Calculated properties

Compound & Space group & System & Method & Remark & Result \\
\hline
atomic F on the Si-terminated TaSi2(10-12) surface & - & the most weakly bound atom of an adsorbed layer of 4.9 F atoms/nm² (5 per cell), with the others left on the surface, most stable site & rev-vdW-DF2 & - & imaginary vibrational frequency of F in the fixed host (lowest of three modes) 16 cm⁻¹; vibrational frequency of F in the fixed host (middle of three modes) 119 cm⁻¹; vibrational frequency of F in the fixed host (highest of three modes) 605 cm⁻¹ \\
Si vacancy with added 2 H near the interface of HfO$_{2}$ on Si(001) & - & in the silicon, 3.1 Å away from interface 1 with HfO$_{2}$, top (001) face & HISS & one site in one model; not checked against measurements & binding energy (positive if bound) relative to 2 free H atoms (charge -1 before and after) 6.21 eV; binding energy (positive if bound) relative to 2 free H atoms (charge -2 before and after) 5.82 eV; binding energy (positive if bound) relative to 2 free H atoms (Fermi level at the CBM of Si) 6.15 eV \\
Ga$_{2}$O$_{3}$ in the amorphous state & - & O atom (bonded to 4 Ga at 1.86 to 2.34 Å), melt-quench model no. 5, without defects & HSE06 on r2SCAN geometries & such values missed their lab check; a learned potential made the glass & quadrupole coupling C_Q of ¹⁷O -2.69 MHz \\
rearranged amorphous Si$_{3}$N$_{4}$ with F and NH & - & one impact of a neutral 25 eV H atom, incident along the surface normal, aim point 0.1 Å from the topmost Si, trajectory 0.69 Å from F (0.6 Å above the top) and 0.10 Å from Si (0.8 Å below the top), T = 0 K, depth measured down from the topmost host atom (negative above) & r2SCAN molecular dynamics & one trajectory, not a mean; a learned potential made the glass & gain in potential energy (at 6.1 fs) 9.38 eV; gain in potential energy (at 7.1 fs) 3.32 eV; gain in potential energy (at 9.1 fs) 2.82 eV; gain in potential energy (at 11.8 fs) 19.51 eV; gain in potential energy (at 14.9 fs) 1.58 eV; gain in potential energy (at 16.9 fs) 1.51 eV \\
hafnon (HfSiO$_{4}$) & - & F$_{\mathrm{O}}$-Si$_{\mathrm{Hf}}$ pair, charge +2, spin 1/2, about C1 symmetry, nucleus: O with 1 Si at 1.64 Å and 2 Hf at 2.15 to 2.23 Å, 2.55 Å from the atom with the most spin & PBEsol on HSE06 geometries & the sign means little, as η is near 1 & quadrupole coupling eQVzz/h of ¹⁷O -1.78 MHz \\
α-cristobalite SiO$_{2}$(101) surface with 4.9 single silanol groups per nm² & - & band of the symmetric N-C stretch of CH3 bonded to N (mixed with the rock of CH3 bonded to N; Si-N stretch of N bonded to two C and Si; the higher in wavenumber of 2 such; one mode per cell) at the reacting site after the step O-SiMe3* + SiH(NMe2)3 → O-SiH(NMe2)2* + SiMe3(NMe2) (earlier: SiMe3(NMe2) binds at O-H and loses NMe2 as HNMe2), 1.6 nm² supercell & rev-vdW-DF2 & not checked against measurements; the product may have lower forms & infrared intensity (per cell, field normal to the surface) 21 km/mol \\
amorphous multicomponent oxide with In, Ga and Zn cations in a mole ratio of 2:1:1 & - & In atom (bonded to 5 O; 2.27 Å from the defect) at an O vacancy (charge +2; the missing O was bonded to 3 In and 1 Ga; nearest metals In at 2.2 Å, In at 2.3 Å, Ga at 2.4 Å, In at 2.5 Å and In at 3.3 Å) & DFT-r2SCAN & such values missed their lab check, which had only other elements; a learned potential made the glass & quadrupole coupling C_Q of ¹¹⁵In 350 MHz; field-gradient asymmetry η 0.78 \\
Ir thermal ALD (Ir(EtCp)(CHD)/purge/O$_{2}$/purge/H$_{2}$/purge) on Ir(100) & - & doses: 10 Pa for 2 s then 100 Pa for 10 s then 100 Pa for 10 s, with 5 s purges, chd: 1,3-cyclohexadiene & a mean-field microkinetic model on optB88-vdW//rev-vdW-DF2 (worse than guessing on published processes) & this model missed its lab check; the model has no sink for the precursor's carbon, so any that stays limits growth; self-limited growth & net Ir growth per cycle (100 °C) 1.0 atoms/nm²; net Ir growth per cycle (200 °C) 2.4 atoms/nm²; net Ir growth per cycle (300 °C) 2.2 atoms/nm² \\
monoclinic HfO$_{2}$ & - & Ca$_{\mathrm{Hf}}$-S$_{\mathrm{O}}$ pair, charge 0, on the O site with 3 Hf at 2.04 to 2.14 Å, atom: S with 1 O at 1.70 Å, 3 Hf at 2.51 to 2.69 Å and 1 Ca at 2.67 Å, part of the defect & r2SCAN ΔSCF & such values missed their lab check, which had only other elements & core-level S 2p binding-energy shift (relative to S on O's site at charge 0) 2.55 eV; initial-state part of the S 2p shift (relative to S on O's site at charge 0) 2.48 eV; final-state (screening) part of the S 2p shift (relative to S on O's site at charge 0) 0.07 eV \\
gaseous AlMe2(CH2Ph) & - & name: (benzyl)dimethylaluminium & binary-encounter-Bethe (BEB) theory on G0W0 levels//ωB97X-D3(BJ) & not checked against measurements & electron energy at the peak of the ionization cross section 68 eV \\
amorphous multicomponent oxide with In, Ga and Zn cations in a mole ratio of 1:2:1 & - & Ga atom (bonded to 4 O; 3.53 Å from the defect) at an O vacancy holding one H (charge -1; as H on metal; the missing O was bonded to 2 In and 1 Ga; nearest metals Zn at 1.6 Å, Ga at 1.7 Å, In at 2.3 Å, In at 2.5 Å and In at 3.7 Å) & DFT-r2SCAN & such values missed their lab check; a learned potential made the glass; metals trap two of the electrons, and in HSE06 such forms are almost never as stable as charge +1 & quadrupole coupling C_Q of ⁷¹Ga 11.8 MHz; field-gradient asymmetry η 0.79 \\
diamond-cubic Ge & Fd-3m & H on Ge's site, charge -3, H relaxed off the site, like an interstitial beside a vacancy & PBEsol (partly with r2SCAN force constants) + T-matrix & not checked against measurements; rough, as its electronic state depends on the k-points; the host's gap nearly or wholly closes in this functional; rough, as an atom is too loosely held to be harmonic; sensitive to a small gap between the defect's levels & lowest resonant phonon-scattering frequency (sharp or broad, from the scattering phase shifts) 1.1 THz \\
4H-SiC & P63mc & C on Si's site next to P on Si's site, in its lowest form at each charge & DD-r2SCAN & not checked against measurements & relaxation volume (charge -1, Fermi level at the valence band top) -6.7 Å³; relaxation volume (charge -1, Fermi level at the conduction band bottom) -7.2 Å³; slope of the formation energy with tensile biaxial strain in the (001) plane (charge -1, Fermi level at the valence band top) 137 meV/%; slope of the formation energy with tensile strain under uniaxial stress along [100] (charge -1, Fermi level at the valence band top, minimum over orientations) -20 meV/%; slope of the formation energy with tensile strain under uniaxial stress along [100] (charge -1, Fermi level at the valence band top, maximum over orientations) 176 meV/% \\
reaction Mo((CH3)3CN)2(N(CH3)2)2* → Mo((CH3)3CN)2(CH3NCH2)(N(CH3)2)* + H* on Si-terminated tetragonal MoSi2(112) precovered with 1.8 (CH3)3CN per nm² & - & 1.65 nm² surface supercell & harmonic transition-state theory on rev-vdW-DF2 & this method missed its lab check on clean surfaces' barriers; the surface itself rearranges; the barrier may be far too high, as the path may not begin at the reactant's lowest pose; only an estimate, as no saddle converged; may be too fast, as any rise to the separated fragments isn't counted & log10 of the forward rate constant in s⁻¹ (200 °C) 6.5; log10 of the forward rate constant in s⁻¹ (300 °C) 7.7; log10 of the forward rate constant in s⁻¹ (400 °C) 8.5 \\
uncovered β-Mo$_{2}$N (001) surface & - & ordered monolayer of the amine C4H11N (R-NH2 → RNH2*, R = butyl) & optB88-vdW on rev-vdW-DF2 geometries & not checked against measurements; r2SCAN+rVV10's magnetism here may be an artefact; the uncoated surface has a lower, rebuilt form; a small difference, which magnifies errors & reaction energy per added molecule (on going from 3.69 to 5.54 per nm², negative if favourable) -1.3 eV \\
zinc-blende InP & F-43m, No. 216 & Si$_{\mathrm{In}}$-V$_{\mathrm{In}}$ pair, charge -1, spin 1/2, about C1 symmetry, nucleus: In with 4 P at 2.55 to 2.57 Å, 2.56 Å from the atom with the most spin & DD-PBE0 on HSE06 geometries & the isotropic part lacks core polarization & isotropic ¹¹⁵In hyperfine coupling a -82.5 MHz; axial ¹¹⁵In hyperfine coupling b (A∥ = a + 2b) -1.75 MHz \\